Calculated properties

Calculations on Pd5Zn (P4/mmm) with PET-OMAD-S (machine-learned potential) yield a c44 of 81.76 GPa, a Poisson's ratio ν_H in the Hill approximation of 0.374, a longitudinal acoustic velocity (polycrystalline average) of 4.638 km/s, a speed of sound (shear waves, polycrystal) of 2.079 km/s and a θ_D^el of 287.9 K.
With PBEsol, we obtain for KPbF3 (Pm-3m) a c44 of 6.16 GPa, a Poisson's ratio ν_H in the Hill approximation of 0.351, a longitudinal acoustic velocity (polycrystalline average) of 3.711 km/s, a speed of sound (shear waves, polycrystal) of 1.780 km/s and a θ_D^el of 214.0 K.
Calculations on La2Cu2Se5 (P42/m) with MACE-MPA-0 (machine-learned potential) yield a c44 of 7.89 GPa, a Poisson's ratio ν_H in the Hill approximation of 0.400, a longitudinal acoustic velocity (polycrystalline average) of 3.500 km/s, a speed of sound (shear waves, polycrystal) of 1.427 km/s and a θ_D^el of 164.0 K.
With MACE-MPA-0 (machine-learned potential), we obtain for Sn4C2AsSe (P-6m2) a c44 of 34.16 GPa, a Poisson's ratio ν_H in the Hill approximation of 0.356, a longitudinal acoustic velocity (polycrystalline average) of 4.276 km/s, a speed of sound (shear waves, polycrystal) of 2.023 km/s and a θ_D^el of 256.8 K.
With PET-OMat-S (machine-learned potential), we obtain for V3PdCu (I4mm) a c44 of 48.11 GPa, a Poisson's ratio ν_H in the Hill approximation of 0.370, a longitudinal acoustic velocity (polycrystalline average) of 5.522 km/s, a speed of sound (shear waves, polycrystal) of 2.507 km/s and a θ_D^el of 353.5 K.
Calculations on Cr2Rh5Pt (I4/mmm) with PET-OMat-S (machine-learned potential) yield a c44 of 177.6 GPa, a Poisson's ratio ν_H in the Hill approximation of 0.230, a longitudinal acoustic velocity (polycrystalline average) of 5.763 km/s, a speed of sound (shear waves, polycrystal) of 3.415 km/s and a θ_D^el of 469.1 K.
Calculations on Bi2S2Se (R3m) with PET-OMAD-S+D3(BJ) (machine-learned potential) yield a c44 of 34.06 GPa and a Poisson's ratio ν_H in the Hill approximation of 0.274.
With r²SCAN, we obtain for Sc2RuAu (Fm-3m) a c44 of 54.72 GPa, a Poisson's ratio ν_H in the Hill approximation of 0.385, a longitudinal acoustic velocity (polycrystalline average) of 4.488 km/s, a speed of sound (shear waves, polycrystal) of 1.942 km/s and a θ_D^el of 250.3 K.